{"compound": "LiAl5S8", "space_group": "F-43m", "method": "DFT (r2SCAN)", "ΔEf [eV/atom]": -1.30}
{"compound": "W₅MoTe₁₂", "space_group": "P-62m", "system": "temperature: 900, bands: hse06, carriers: electrons, doping: 19", "method": "strained cells' stresses (r2SCAN+rVV10)", "longitudinal modulus CL as entered in AMSET [GPa]": 83}
{"compound": "Ca₂TaNbO₄F₂", "space_group": "Pma2", "system": "temperature: 300", "method": "Boltzmann equation in the hybrid HSE06", "average lattice thermal conductivity at room temperature from the Boltzmann transport equation (HSE06) [W m⁻¹ K⁻¹]": 10.53, "phonon thermal conductivity κph in the direction where it is lowest, from the Boltzmann equation with HSE06 at room temperature [W m⁻¹ K⁻¹]": 2.64, "κL anisotropy (max/min) at room temperature from the HSE06 phonon BTE": 5.73, "average phonon linewidth-to-frequency ratio at room temperature from the Boltzmann transport equation with HSE06 [%]": 1.02, "wave-like tunneling fraction of κL at room temperature from the Boltzmann transport equation with HSE06 [%]": 6.56}
{"compound": "LaSbSiO6", "space_group": "P312", "system": "temperature: 300", "method": "DFT (r2SCAN)", "lattice thermal conductivity along the c axis at room temperature (BTE, r2SCAN) [W m⁻¹ K⁻¹]": 7.60}
{"compound": "ordered In₀.₅Al₀.₅F₂", "space_group": "Cc", "method": "DFT (r2SCAN)", "magnetization M [μB per atom]": 0.00}
{"compound": "Sr₅Cu₂O₈", "space_group": "I4/mmm", "method": "strained cells' stresses (r2SCAN+U)", "longitudinal modulus CL as entered in AMSET [GPa]": 170}
{"compound": "PtBe4Zn", "space_group": "F-43m", "method": "hybrid DFT (HSE06)", "calculated band gap [eV]": 0.00}
{"compound": "ZnBr2", "space_group": "Ibam", "system": "(110) surface", "method": "r2SCAN+rVV10", "E_surf [J/m2]": 0.10}
{"compound": "Pt₂Hf₃O₁₀", "space_group": "C2/m", "method": "r2SCAN0", "ΔEf [eV/atom]": -2.52}
{"compound": "TaNbRe", "space_group": "I4mm", "method": "phonons alone in PBEsol, at 300 K, with spin-orbit coupling", "resistivity due to phonon scattering at room temperature, calculated with spin-orbit interaction [μΩ·cm]": 4.63, "electron MFP at room temperature, SOC included [nm]": 24.8}
{"compound": "TlBiHf2(BO3)4", "space_group": "P-1", "method": "DFT (r2SCAN)", "mean atomic volume [Å³ per atom]": 12.2}
{"compound": "Na₂H", "space_group": "Ibam", "method": "r2SCAN+rVV10, from the optical spectrum", "Drude plasma frequency [eV]": 2.92}
{"compound": "NF3·HF", "space_group": "Cm", "method": "r2SCAN+rVV10", "magnetization M [μB per atom]": 0.00}
{"compound": "Sc₃ZrON₃", "space_group": "Pm-3m", "method": "DFT-PBEsol", "ΔEf [eV/atom]": -2.37}
{"compound": "SrLu₃GaSiO₉", "space_group": "P2₁/c", "method": "DFT (r2SCAN)", "density ρ [g/cm3]": 7.01, "cohesive energy [eV/atom]": 6.54}
{"compound": "(001) PdB₅P₇O₂₆ surface", "space_group": "P2", "method": "DFT (r2SCAN)", "remark": "may be polar", "E_surf [J/m2]": 1.89}
{"compound": "ReSi₂", "space_group": "I4/mmm", "method": "r2SCAN, from the Fermi surface", "average plasma frequency [eV]": 6.45}
{"compound": "famatinite-type In₀.₂₅Ga₀.₇₅N", "method": "DFT (r2SCAN)", "ΔEf [eV/atom]": -0.48}
{"compound": "ordered W₀.₅Mo₀.₅N", "space_group": "Pmmm", "method": "a learned potential, on a structure that the potential relaxed and DFT didn't", "MLIP-relaxed volume (no DFT relaxation) [Å³ per atom]": 11.38, "MLFF formation energy E_form of the MLFF-optimised structure without DFT re-optimisation [eV/atom]": -0.325, "MLIP energy above competing phases (MLIP-relaxed structure, no DFT relaxation) [meV per atom]": 67}
{"compound": "Nb₃V₃O₈", "space_group": "P-1", "method": "r2SCAN+DMFT at 600 K with no U on the anions", "photon energy at α = 5 × 10⁴ cm⁻¹ for an insulator in DMFT [eV]": 1.4, "DMFT solar absorptance of an insulating film 200 nm thick [%]": 66, "DMFT absorption coefficient at 633 nm [per μm]": 23.8, "633 nm optical reflectivity within DMFT [%]": 34, "paramagnetic band gap in the DMFT optical calculation [eV]": 1.3}
{"compound": "Co₃Pt₄O₈Cl₆", "space_group": "P-3", "method": "r2SCAN+U+rVV10", "ΔEf [eV/atom]": -0.80}
{"compound": "Cu₂Pd₃O₅", "space_group": "Cccm", "system": "temperature: 300", "method": "Boltzmann equation in r2SCAN+U", "remark": "without scattering by spins", "isotropically averaged lattice contribution to the thermal conductivity at room temperature (DFT+U, r2SCAN functional) [W m⁻¹ K⁻¹]": 51.7, "lowest directional κL at room temperature (r2SCAN+U, phonon BTE) [W m⁻¹ K⁻¹]": 40.83, "κ_lat anisotropy ratio (max/min) at room temperature from BTE calculations using r2SCAN with a Hubbard U correction": 1.43}
{"compound": "LiNiAl2", "space_group": "Fm-3m", "method": "DFT (r2SCAN)", "calculated band gap [eV]": 0.00}
{"compound": "(102) Al₂BiSb surface", "space_group": "I-42d", "method": "r2SCAN+rVV10", "E_surf [J/m2]": 0.67}
{"compound": "LiBe5NOF12", "space_group": "Cm", "system": "(11-2) surface", "method": "r2SCAN+rVV10", "E_surf [J/m2]": 0.28}
{"compound": "RbNiO₂", "space_group": "Pbca", "method": "r2SCAN+U", "magnetization M [μB per atom]": 0.00}
{"compound": "GaGe2Si4As", "space_group": "R3m", "method": "DFT (r2SCAN)", "density ρ [g/cm3]": 3.91}
{"compound": "NbPtGa", "space_group": "F-43m", "method": "hybrid DFT (HSE06)", "mean atomic volume [Å³ per atom]": 18.1}
{"compound": "LiGe", "space_group": "I41/amd", "method": "DFT (r2SCAN)", "magnetization M [μB per atom]": 0.00}
{"compound": "(110) Tc₂GaAlGe₂ surface", "space_group": "P4mm", "method": "DFT (r2SCAN)", "E_surf [J/m2]": 1.85}
{"compound": "Sb2Te", "space_group": "P-3m1", "method": "DFT (r2SCAN)", "rms Fermi velocity [10⁵ m/s]": 13.61, "intraband plasma frequency for a-axis polarisation [eV]": 8.80, "Drude plasma frequency for E ∥ b [eV]": 8.80, "c-axis plasma frequency [eV]": 9.29}
{"compound": "SrLa₂Si₂S₂", "space_group": "R-3m", "method": "DFT-PBEsol", "ΔEf [eV/atom]": -1.59}